Simulation summary

amorphous 10:1:1 indium-gallium-zinc oxide, In atom (neighbours O at 2.06, 2.09, 2.13, 2.16 and 2.23 Å; nearest metal In at 3.20 Å; 2.72 Å from the defect) at interstitial H (charge +1; as a hydroxyl; nearest metals In at 2.7 Å, In at 2.7 Å, In at 2.7 Å, In at 3.2 Å and In at 3.2 Å); LAK on r2SCAN geometries (remark: such values missed their lab check, which had only other elements; a learned potential made the glass; the structure isn't a minimum in HSE06; the sign means little, as η is near 1); ¹¹⁵In quadrupolar coupling constant C_Q: -189 MHz; electric field gradient asymmetry parameter: 0.97
amorphous In-Zn mixed oxide with a molar In-to-Zn ratio of 5:1, In atom (bonded to 5 O; 3.54 Å from the defect) at an O vacancy (charge 0; the missing O was bonded to 2 In and 1 Zn; nearest metals In at 1.2 Å, In at 2.1 Å, Zn at 2.2 Å, Zn at 3.1 Å and In at 3.4 Å); r2SCAN (remark: such values missed their lab check, which had only other elements; a learned potential made the glass); ¹¹⁵In quadrupolar coupling constant C_Q: 180 MHz; electric field gradient asymmetry parameter: 0.62
amorphous In-Ga oxide (In:Ga = 3:1), In atom (bonded to 6 O; 3.84 Å from the defect) at interstitial H (charge +1; as a hydroxyl; nearest metals Ga at 2.5 Å, In at 2.6 Å, In at 2.9 Å, In at 3.0 Å and In at 3.1 Å); r2SCAN (remark: such values missed their lab check, which had only other elements; a learned potential made the glass); ¹¹⁵In quadrupolar coupling constant C_Q: 230 MHz; electric field gradient asymmetry parameter: 0.15
amorphous In-Zn oxide (In:Zn = 2:1), In atom (bonded to 5 O; 3.69 Å from the defect) at an O vacancy holding one H (charge +1; as H on metal; the missing O was bonded to 3 In and 1 Zn; nearest metals In at 2.3 Å, In at 2.4 Å, In at 2.4 Å, Zn at 2.7 Å and In at 2.9 Å); LAK on r2SCAN geometries (remark: such values missed their lab check, which had only other elements; a learned potential made the glass; the structure isn't a minimum in HSE06; includes a lasting rearrangement of the glass; the sign means little, as η is near 1); ¹¹⁵In quadrupolar coupling constant C_Q: 164 MHz
amorphous In-Ga mixed oxide with a molar In-to-Ga ratio of 2:1, In atom (with a share of the trapped electrons; neighbours O at 2.07, 2.19, 2.25, 2.29 and 2.43 Å; nearest metal In at 2.86 Å; 2.15 Å from the defect) at an O vacancy holding one H (charge -1; as H on metal; the missing O was bonded to 3 In and 1 Ga; nearest metals In at 1.9 Å, Ga at 2.1 Å, In at 2.1 Å, In at 2.6 Å and In at 3.3 Å); r2SCAN (remark: such values missed their lab check, which had only other elements; a learned potential made the glass; the structure isn't a minimum in HSE06; it may ionize in a larger cell; metals trap two of the electrons, and in HSE06 such forms are almost never as stable as charge +1); ¹¹⁵In quadrupolar coupling constant C_Q: -229 MHz; electric field gradient asymmetry parameter: 0.77
amorphous In-Ga-Zn oxide (In:Ga:Zn = 2:1:3), In atom (bonded to 6 O; 3.59 Å from the defect) at interstitial H (charge -1; as a hydroxyl; nearest metals Zn at 2.3 Å, Zn at 2.4 Å, Ga at 2.7 Å, Zn at 2.9 Å and Ga at 3.0 Å); LAK on r2SCAN geometries (remark: such values missed their lab check, which had only other elements; a learned potential made the glass; it may ionize in a larger cell; metals trap two of the electrons, and in HSE06 such forms are almost never as stable as charge +1); ¹¹⁵In quadrupolar coupling constant C_Q: 151 MHz
amorphous In-Ga-Zn oxide (In:Ga:Zn = 3:1:1), In atom (bonded to 6 O; 3.74 Å from the defect) at an O vacancy (charge +2; the missing O was bonded to 2 In and 1 Ga; nearest metals Ga at 2.1 Å, In at 2.2 Å, In at 2.3 Å, In at 3.1 Å and Zn at 3.4 Å); LAK on r2SCAN geometries (remark: such values missed their lab check, which had only other elements; a learned potential made the glass); ¹¹⁵In quadrupolar coupling constant C_Q: 166 MHz
a-In2O3, In atom (bonded to 5 O; 3.58 Å from the defect) at interstitial H (charge -1; as H on metal; nearest metals In at 1.9 Å, In at 2.8 Å, In at 2.8 Å, In at 3.1 Å and In at 3.5 Å); r2SCAN (remark: such values missed their lab check, which had only other elements; a learned potential made the glass; usually not the lowest form at this charge); ¹¹⁵In quadrupolar coupling constant C_Q: 282 MHz; electric field gradient asymmetry parameter: 0.38
amorphous 3:2:1 indium-gallium-zinc oxide, In atom (with a share of the trapped electrons; neighbours O at 2.16, 2.18, 2.22, 2.33 and 2.50 Å; nearest metal In at 2.90 Å; 1.94 Å from the defect) at an O vacancy (charge 0; the missing O was bonded to 3 In; nearest metals In at 1.9 Å, In at 1.9 Å, In at 2.5 Å, In at 3.0 Å and Ga at 3.4 Å); HSE06 on r2SCAN geometries (remark: such values missed their lab check, which had only other elements; a learned potential made the glass); ¹¹⁵In quadrupolar coupling constant C_Q: -223 MHz; electric field gradient asymmetry parameter: 0.64
amorphous In-Zn oxide (In:Zn = 1:2), In atom (bonded to 6 O; 3.30 Å from the defect) at an O vacancy holding two H (charge +2; as one H on metal and a hydroxyl; the missing O was bonded to 2 In and 2 Zn; nearest metals Zn at 1.9 Å, In at 2.4 Å, Zn at 2.7 Å, In at 2.7 Å and Zn at 3.1 Å); r2SCAN (remark: such values missed their lab check, which had only other elements; a learned potential made the glass); ¹¹⁵In quadrupolar coupling constant C_Q: 175 MHz; electric field gradient asymmetry parameter: 0.78
amorphous In-Zn mixed oxide with a molar In-to-Zn ratio of 1:1, In atom (bonded to 6 O at 2.08 to 2.45 Å), quenched structure 5, no defects; LAK on r2SCAN geometries (remark: such values missed their lab check, which had only other elements; a learned potential made the glass); ¹¹⁵In quadrupolar coupling constant C_Q: 154 MHz
amorphous 2:1:2 indium-gallium-zinc oxide, In atom (bonded to 5 O at 2.08 to 2.57 Å), quenched structure 6, no defects; r2SCAN with semicore states (remark: such values missed their lab check, which had only other elements; a learned potential made the glass; the sign means little, as η is near 1); ¹¹⁵In quadrupolar coupling constant C_Q: 267 MHz
amorphous In-Ga mixed oxide with a molar In-to-Ga ratio of 1:2, In atom (neighbours O at 2.05, 2.06, 2.10, 2.18 and 2.27 Å; nearest metal Ga at 3.25 Å; 2.58 Å from the defect) at interstitial H (charge +1; as a hydroxyl; nearest metals Ga at 2.4 Å, In at 2.6 Å, Ga at 3.1 Å, Ga at 3.2 Å and In at 3.2 Å); LAK on r2SCAN geometries (remark: such values missed their lab check, which had only other elements; a learned potential made the glass; includes a lasting rearrangement of the glass); ¹¹⁵In quadrupolar coupling constant C_Q: 215 MHz; electric field gradient asymmetry parameter: 0.42